Computed values

## amorphous In-Ga-Zn-O (In:Ga:Zn = 2:2:1), O atom (bonded to 2 In and 1 Ga; 3.88 Å from the defect) at interstitial H (charge -1; as a hydroxyl; nearest metals Zn at 2.4 Å, Ga at 2.5 Å, In at 2.5 Å, In at 3.0 Å and Ga at 3.2 Å)
r2SCAN meta-GGA results
remark: not checked against measurements; a learned potential made the glass; it may ionize in a larger cell; metals trap two of the electrons, and in HSE06 such forms are almost never as stable as charge +1; without the cell's charged background, about 0.2 eV higher per unit of positive charge; with the core hole its sign may differ
initial-state O 1s binding-energy shift (relative to its element's mean in the defect-free film): -0.28 eV
initial-state O 1s binding-energy shift (relative to the same atom without the defect): 0.05 eV